Calculated properties

Formula & Space group & Case & Method & Remark & Result \\
\hline
Sn$_{2}$SiGeO$_{8}$ & Pmma & - & SevenNet-0 (machine-learned potential) & - & V/N 10.7 Å³/atom \\
intermetallic Ba$_{2}$ZnMg & Imm2 & with the lattice vectors of Ba$_{2}$ZnAl & r²SCAN & doubtful & DOS within ~0.2 eV of E$_{F}$ 0.940 states/eV per atom \\